compound, space group, case, functional, computed band gap [eV], experimental value
ordered Sc₀.₅Ga₀.₅N, No. 156, biaxially strained by +3% in the (112̄0) plane, HSE06, 2.89, -
Hf₃Sn₃N₈, No. 174, P = 10 GPa, HSE06@PBE, 2.03, -
ordered AuCl₀.₅Br₀.₅, No. 109, -, SCAN, 2.15, -
zinc-blende CdSe, No. 216, -, RPBE, 0.57, "band gap 1.7 eV (zincblende, 300 K)"